[strained cells' levels (r2SCAN, without spin-orbit coupling)] carborundum (SiC) [R-3m], temperature: 900, bands: hse06, carriers: holes, doping: 19: valence-band deformation potential = 4.0 eV
[HSE06 with independent particles] α-manganese(II) telluride [P63/mmc], wavelength: 248: α_HSE06(248 nm) = 118.57 per μm, electronic dielectric constant ε∞ (HSE06, IPA) = 10.12; vs lab value: electronic permittivity = 11.5 (hexagonal, single crystal, 300 K, unpolarised light, Kramers-Kronig of IR reflectance)